With RPBE ΔSCF on r²SCAN+rVV10 geometries, we obtain for a surface Si atom (bonded to 6 Ni and Si; 1.7 Å below the surface's top heavy atom; one of 8 alike) of bare NiSi (010) substrate (Pnma axes, b < a, c) (remark: its lab check passed, but had no case like this; the thin slab distorts; the surface is metastable, as it has a lower form) a core-level Si 2p3/2 binding energy (from the Fermi level, calibrated to one measured line) of 99.46 eV and a core-level Si 2p3/2 binding-energy shift (relative to the substrate's own line) of -0.22 eV. Calculations on a surface Si atom (bonded to N and 2 Si, and to F of the adsorbate; 1.6 Å below the adsorbate-free surface's top heavy atom) beside reacted F2 (split into 2 × F (on Si)) on Si(100)(2×1) with 0.5 ML NH2 and 0.5 ML H paired on each dimer, with NH2 confined to one side of the row (surface coverage 0.85 nm⁻²) with PBEsol ΔSCF on r²SCAN+rVV10 geometries (remark: other products may be lower) yield a core-level Si 2p3/2 binding energy (from the vacuum level of the adsorbate-free surface, calibrated to one measured line) of 104.82 eV and a core-level Si 2p3/2 binding-energy shift (relative to the substrate's own line) of 1.43 eV. Calculations on a Si atom (bonded to 3 H and N) of gaseous (di-sec-butylamino)silane (SiH3(NsBu2)) (isolated molecule) with r²SCAN ΔSCF on r²SCAN+rVV10 geometries yield a core-level Si 2p3/2 binding energy (from the vacuum level, calibrated to one measured line) of 106.34 eV, a core-level Si 2p3/2 binding-energy shift (relative to Si bonded to 4 H in gaseous SiH4) of -0.76 eV, an initial-state part of the Si 2p3/2 shift (relative to Si bonded to 4 H in gaseous SiH4) of -0.24 eV and a final-state (screening) part of the Si 2p3/2 shift (relative to Si bonded to 4 H in gaseous SiH4) of -0.52 eV. Calculations on a Si atom (in C2H6ClSi; bonded to 2 C and Cl, and to N of the surface) of the adsorbed product of the step N-H* + SiMe3Cl → N-SiMe2Cl* + CH4 on Si3N4(0001) (β phase, NH2: 6.0 nm⁻², NH: 6.0 nm⁻²) (surface coverage 0.67 nm⁻²) with r²SCAN ΔSCF on r²SCAN+rVV10 geometries (remark: its lab check passed, but had no case like this; the product may have lower forms) yield a core-level Si 2p3/2 binding energy (from the vacuum level of the adsorbate-free surface, calibrated to one measured line) of 105.49 eV, a core-level Si 2p3/2 binding-energy shift (relative to the substrate's own line) of 0.82 eV, an initial-state part of the Si 2p3/2 shift (relative to the substrate's own line) of 0.43 eV and a final-state (screening) part of the Si 2p3/2 shift (relative to the substrate's own line) of 0.39 eV. Calculations on a surface Si atom (bonded to 3 C, and to O and Ru of the adsorbate; 0.1 Å above the adsorbate-free surface's top heavy atom; one of 2 alike) beside reacted RuO4 (split into ORu (on C and Si) and 3 × OH (with H from the slab, on Si)) on Si-terminated (0001) surface of 4H-SiC with one hydrogen atom adsorbed on each terminal Si (surface coverage 1.02 nm⁻²) with HSE06 ΔSCF on r²SCAN+rVV10 geometries (remark: its lab check passed, but had no case like this; other products may be lower) yield a core-level Si 2p3/2 binding energy (from the vacuum level of the adsorbate-free surface, calibrated to one measured line) of 106.04 eV and a core-level Si 2p3/2 binding-energy shift (relative to the substrate's own line) of 0.40 eV. Calculations on a surface Si atom (bonded to 3 Co and 3 Si, and to O of the adsorbate; 0.1 Å below the adsorbate-free surface's top heavy atom) beside reacted EtCOOH (split into C3H5O (on Co and Si) and OH (on Si)) on bare CoSi2(111), ending in a Si-Co-Si trilayer (coverage 0.91 per nm²) with PBEsol ΔSCF on r²SCAN+rVV10 geometries (remark: its lab check passed, but had no case like this; other products may be lower) yield a core-level Si 2p3/2 binding energy (from the Fermi level, calibrated to one measured line) of 99.86 eV and a core-level Si 2p3/2 binding-energy shift (relative to the substrate's own line) of 0.28 eV. With PBEsol ΔSCF on r²SCAN+rVV10 geometries, we obtain for a surface Si atom (bonded to 4 O, and to O of the adsorbate; 1.5 Å below the adsorbate-free surface's top heavy atom) beside intact adsorbed SiMe3(OMe) on dehydrated amorphous SiO2 surface exposing strained silicon atoms and bearing 1.4 free OH groups per square nanometer (surface coverage 0.69 nm⁻²) (remark: its lab check passed, but had no case like this; one small patch, and a learned potential made the glass; the surface is metastable, as it has a lower form) a core-level Si 2p3/2 binding energy (from the vacuum level of the adsorbate-free surface, calibrated to one measured line) of 109.15 eV and a core-level Si 2p3/2 binding-energy shift (relative to the substrate's own line) of 0.58 eV. With RPBE ΔSCF on r²SCAN+rVV10 geometries, we obtain for a surface Si atom (bonded to 2 Si and 4 Ti, and to Si of the adsorbate; 0.2 Å below the adsorbate-free surface's top heavy atom) beside intact adsorbed trisilylamine on clean (001)-oriented C54 TiSi2 surface (surface coverage 0.64 nm⁻²) (remark: its lab check passed, but had no case like this; the thin slab distorts; the surface is metastable, as it has a lower form; at best metastable, as a reacted form is lower; a bond of the surface opens) a core-level Si 2p3/2 binding energy (from the Fermi level, calibrated to one measured line) of 99.06 eV and a core-level Si 2p3/2 binding-energy shift (relative to the substrate's own line) of -0.02 eV.